## gas-phase reaction Sr(OiPr)2 → Sr(OiPr) + OiPr
a collision-limit estimate on PBE0-D3(BJ) results
remark: not checked against measurements
upper limit of log10 k∞ (k∞ in s⁻¹) at 200 °C: -21.8
upper limit of log10 k∞ (k∞ in s⁻¹) at 300 °C: -14.7
upper limit of log10 k∞ (k∞ in s⁻¹) at 400 °C: -9.8

## the gas-phase reaction TiCl → Ti + Cl
a collision-limit estimate on ωB97M(2)//PBE0-D3(BJ) results
remark: not checked against measurements; a ground state's spin is unsure
upper limit of log10 k∞ (k∞ in s⁻¹) at 200 °C: -31.1
upper limit of log10 k∞ (k∞ in s⁻¹) at 300 °C: -23.1
upper limit of log10 k∞ (k∞ in s⁻¹) at 400 °C: -17.5

## gas-phase reaction BMe(NH2)2 → BMe(NH2) + NH2
a collision-limit estimate on CCSD(T)//PBE0-D3(BJ) results
remark: not checked against measurements
upper limit of log10 k∞ (k∞ in s⁻¹) at 200 °C: -39.4
upper limit of log10 k∞ (k∞ in s⁻¹) at 300 °C: -29.2
upper limit of log10 k∞ (k∞ in s⁻¹) at 400 °C: -22.1

## the gas-phase reaction Ni(CO)3(py) → Ni(CO)2(py) + CO, py: pyridine
a collision-limit estimate on CCSD(T)//PBE0-D3(BJ) results
remark: not checked against measurements
upper limit of log10 k∞ (k∞ in s⁻¹) at 200 °C: 3.8
upper limit of log10 k∞ (k∞ in s⁻¹) at 300 °C: 6.1
upper limit of log10 k∞ (k∞ in s⁻¹) at 400 °C: 7.7